Calculations on a neutral Ti interstitial in Ti7Co3 [P63mc] (40-atom cell) with MS-PBEl yield a near-Fermi-level density of states (DOS, window half-width ≈ 0.4 eV) of 1.131 states/eV per atom.